crystal; space group; case; method; remark; result
zinc oxide; -; S on the O site paired with Na on the Zn site (S_{O}–Na_{Zn}), charge 0, spin 1/2, about C3v symmetry, nucleus: S with 3 Zn at 2.28 Å and 1 Na at 2.60 Å, part of the defect and with the most spin; r2SCAN on HSE06 geometries; "this charge is never the stable one; the isotropic part lacks core polarization"; "isotropic component of the sulfur-33 hyperfine interaction 28.7 MHz; ³³S axial hyperfine coupling constant b (where A∥ = a + 2b) 38.0 MHz"
cubic diamond (carbon); -; Be-vacancy complex (V_{C}–Be_{C}), charge +1, spin 1/2, about Cs symmetry, nucleus: C with 4 C at 1.54 to 1.56 Å, 2.43 Å from the atom with the most spin, mean of 2 alike; HSE06; may not be the lowest state of this charge; "¹³C hyperfine A-tensor eigenvalue closest to zero 11.6 MHz; middle principal component of the carbon-13 HFC tensor (ordered by magnitude) 11.6 MHz; ¹³C hyperfine tensor eigenvalue with the largest absolute value 20.1 MHz; core-polarization correction to the ¹³C Fermi-contact hyperfine coupling -2.63 MHz"
a-Ru48Mo12N40; -; formed by rapid cooling of the melt; PBEsol; "some light atoms bonded to each other; not fully relaxed; a learned potential made the glass"; DOS at the Fermi level 0.62 states/(eV atom)
substrate-free HfO2 film with a thickness of 6 cation layers, cut parallel to the (111) plane of the polar Pca21 crystal; -; polar axis c, 1 OH⁻ on the positive face and 1 H⁺ on the negative face, with 2 Gd for Hf and 1 O vacancy per 45 Å² cell, dopants in the middle layers; r2SCAN+rVV10; "not checked against measurements; the doped film is only metastable; sensitive to the arrangement of H; its sign can depend on which middle layer the dopants took"; Δ[E_vac(+P face) − E_vac(−P face)] on doping 0.04 eV
clean rhodium (111) surface; -; ordered monolayer of the phosphonic acid C6H7O3P (R-PO(OH)2 → RPO3H* + ½ H2, R = phenyl), molecules packed at 4.6 per nm², 2 to a cell; rev-vdW-DF2; this kind of calculation missed its lab check; monolayer thickness d between the uppermost atoms of the uncoated substrate and of the molecules, neglecting H 7.2 Å
monoclinic ZrO2(-111) hydroxylated to 4.5 bridged OH groups/nm²; -; "surface Zr atom (bonded to 6 O, and to Cl of the adsorbate; 1.6 Å below the adsorbate-free surface's top heavy atom; one of 2 alike) beside intact adsorbed Cl2, 0.75 nm⁻² coverage"; HSE06 ΔSCF on r2SCAN+rVV10 geometries; "its lab check passed, but had no case like this; at best metastable, as a reacted form is lower; a bond of the surface opens; less sure for a transition metal in a compound"; ΔBE(Zr 3d5/2) vs. the substrate peak -0.24 eV
bare 4H polytype SiC(11-20); -; etch step SF4(g) → F (on 1 Si) + SF3 (on 1 C) (SF4 breaking its S-F bond), 1.07 nm² surface cell; r2SCAN+rVV10; -; zero-point vibrational energy correction to the reaction energy, separated reactants to product 0.01 eV
hydrogenated amorphous silicon carbonitride (SiCN:H) with 21% H (modelled as Si46N32C26H28); -; one NH3 molecule, at one cell's bottleneck, in a ring of 7 Si, 2 C and 5 N atoms, centred 1.33 Å from the nearest atom of the undisturbed glass, closest contact H to H 1.70 Å; r2SCAN+rVV10; "the glass is a bond-switching model; bonds of the glass change; for the intact gas, which may also react with the glass; counted from a lower form of the glass; a lower path may be missing"; "length of the jump through the saddle point 2.5 Å; maximum displacement of any glass atom between the initial and final states of the hop 1.1 Å; saddle-point energy of that single hop relative to its higher-energy endpoint (lower-precision settings) 0.66 eV; diffusion barrier of that individual hop from its more stable site, with coarser settings 1.56 eV"
rhombohedral barium titanate; -; P on the O site (P_{O}); r²SCAN; -; "QTAIM charge of the P atom with the defect in the +7 charge state 3.83 e; QTAIM charge of the P atom with the defect in the +5 charge state 2.68 e; QTAIM charge of the P atom with the defect in the +3 charge state 1.15 e; QTAIM charge of the P atom with the defect in the -1 charge state -1.20 e"
monoclinic hafnium oxide; P2_1/c; H interstitial defect paired with Sc on the Hf site (H_{i}–Sc_{Hf}), minimum-energy configuration at every charge state; HSE06; "the pair may not be bound; not checked against measurements"; "change in defect formation energy at -1.5% volumetric strain under hydrostatic deformation, charge state -2, Fermi level at the VBM 110 meV; change in defect formation energy at +1.5% volumetric strain under hydrostatic deformation, charge state -2, Fermi level at the VBM -71 meV; change in defect formation energy at +2% biaxial strain in the (001) plane for charge state -2, with the Fermi level at the VBM -257 meV; ΔE^f (q = -2, E_F = E_v, σ ∥ [100], ε = -1%) 135 meV; ΔE^f (q = -2, E_F = E_v, σ ∥ [100], ε = +1%) -128 meV"
ZrO2:(Al,Ta) in the polar Pca2₁ phase, on 6.25% and 6.25% of cation sites respectively; -; (001) thin film, 0% epitaxial strain, one Zr28Al2Ta2O64 SQS supercell, lowest unconstrained path found for ferroelectric switching of 32 f.u.; HSE06 on r2SCAN+rVV10 geometries; not checked against measurements; polarisation switching barrier 17.6 meV per formula unit
trinickel silicide; Pm-3m; I at a vacancy trap on the Si sublattice, iodine with 12 Ni in its first coordination shell; RPBE on rescaled r2SCAN geometries; "not checked against measurements; the lowest interstitial has a host atom off its site, which may take a high barrier to reach; the whole cell distorts with the interstitial, so it may depend much on the cell's size; the small cell strains the interstitial, raising its energy"; "binding energy E_b between the vacancy and the I interstitial (zero-point vibrations omitted, positive if binding is favourable) 6.01 eV; trapping energy of interstitial iodine at the vacancy (positive if trapping is favourable, including r2SCAN zero-point energy) 6.01 eV"
titanium nitride; Fm-3m; (100) cleavage through a layer of substitutional B on N sites, areal density of B 2.79 per nm² (1 every 4 planar primitive cells), neutral cell, cleaved between layers 2.12 Å apart with Ti and N outermost on each face, B on the surface after separation and relaxation; r²SCAN; -; "B Bader charge -1.64 e; minimum B-Ti distance 2.166 Å; vertical position of B with respect to the outermost host atom (positive outward) 0.16 Å"
parallel CdI2-type ZnCl2 bilayer, AbC BcA stacking (sites lettered from the bottom, anions in capitals); -; stacking notation starts at the bottom, capitals mark anions; rev-vdW-DF2; not checked against measurements; "absolute VBM position (referenced to the vacuum above) -7.946 eV; E_CBM w.r.t. the vacuum above the top surface -3.680 eV"
HfO2/SiO2 on Si(110); -; "O atom (bonded to 4 Hf at 2.11 to 2.66 Å; 2.2 Å from the defect's centre; 1.7 Å into the amorphous HfO2 from the SiO2/HfO2 interface nearest the channel's upper face) at an O vacancy (charge +2; 3.5 Å into the amorphous HfO2 from the SiO2/HfO2 interface nearest the channel's upper face) in a stack"; HSE06; "one small model of the interface; includes a wider rearrangement of the stack; atoms move off their sites; the defect has rebonded away from its first site"; ground-state IAO charge of O -0.83 e
SiO2(101) (α-cristobalite, 4.9 single silanols/nm²); -; "band of the Si-O stretch of OH bonded to Si (mixed with the motion of the slab's own bonds; bend of OH bonded to Si; the higher in wavenumber of 2 such; 2 modes per cell) at the reacting site after the step O-H* + SiMe2(NMe2)2 → O-SiMe2(NMe2)* + HNMe2, cell area 1.6 nm²"; rev-vdW-DF2; "not checked against measurements; the product may have lower forms"; integrated IR absorption intensity per cell, polarised along the surface normal 69 km/mol
theta-alumina; -; Mg on the Al site paired with Ga on the Al site (Mg_{Al}–Ga_{Al}), charge 0, spin 1/2, on the Al site with 4 O at a mean 1.77 Å and the Al site with 6 O at a mean 1.93 Å, about C1 symmetry, nucleus: O with 2 Al at 1.82 to 1.97 Å and 1 Mg at 2.13 Å, with the most spin; r2SCAN on HSE06 geometries; "HSE06, which gave the structure, may spread the hole too far; in a test radical the isotropic part was over 25% off the all-electron value"; "¹⁷O Fermi contact term -70.9 MHz; ¹⁷O dipolar hyperfine coupling T (A∥ = a_iso + 2T) -89.0 MHz"
clean Ge(100)-p(2×2) surface with asymmetric dimers; -; "C atom (in C2H6In; bonded to 3 H and In; one of 2 alike) of the adsorbed product of the step InMe3 → InMe2* + Me*, 0.78 nm⁻² coverage"; PBEsol ΔSCF on r2SCAN+rVV10 geometries; "not checked against measurements; the product may have lower forms"; ΔE_B(C 1s) relative to gas-phase TMIn (C bound to 3 H and In) -1.49 eV
wurtzite AlN with Be on 8.33% of the cation sites and Ge on 8.33% of the cation sites; -; stress-free, one quasi-random Al40Be4Ge4N48 cell, uniform polarization reversal through the layered hexagonal structure; PBEsol; "the same calculation in r2SCAN+rVV10 missed its lab check; real films switch at far lower fields"; "forward-switching intrinsic E_c, from the steepest gradient of the energy–polarization path 26.6 MV/cm; intrinsic coercive field from max. dE/dP along the path, backward switching 27.2 MV/cm"
ordered In0.25Al0.75As; P-43m; Au on the In site (Au_{In}), chemically ordered alloy; DD-RSH-CAM; -; lower end of the stable charge-state range -2 e
γ-InSe (R3m) with Zn on 2% of the In sites (3.4×10²⁰ cm⁻³); -; bulk layered crystal, periodic array of neutral dopants, site beside 3 Se and 1 In (in its layer's lower half, along z), at the undoped r2SCAN+rVV10 lattice, site symmetry 3m, no spin-orbit coupling; r2SCAN on r2SCAN+rVV10 geometries; "the same calculation in HSE06 missed its lab check; another form is close in energy, and other methods may prefer it"; "rigid-band blue shift of the absorption edge of the undoped host at the same hole density 0.469 eV; plasma effective mass of holes (undoped host, rigid bands, same carrier density) 0.488 m_e; bare plasma frequency ω_p of the pristine host under rigid-band p-type doping to the same carrier density 0.980 eV"
monoclinic (P21/c) ZrO2 with Eu on 12.5% of the cation sites and compensating vacancies on 3.12% of the O sites; -; stress-free, one quasi-random Zr28Eu4O62 cell; LDA; not checked against measurements; "shortest pseudocubic lattice parameter 5.144 Å; intermediate-length cell edge in the pseudocubic setting 5.200 Å; longest pseudocubic axis 5.284 Å"
gaseous AlCl2(OEt); -; name: dichloro(ethoxo)aluminium; G0W0@ωB97X-D3(BJ)//ωB97X-D3(BJ); not checked against measurements; binding energy of the occupied level numbered 14 from the HOMO, degenerate sets counted once 31.0 eV
formation of CHOH* and O* from HCOOH* on the Ir(111) slab with EtCp preadsorbed at a surface density of 1.2 nm⁻²; -; surface cell area 1.61 nm²; optB88-vdW//rev-vdW-DF2; "the same calculation in rev-vdW-DF2 missed its lab check on clean surfaces' barriers; any barrier to entering the layer is left out"; TS energy vs. gas-phase reactant 0.07 eV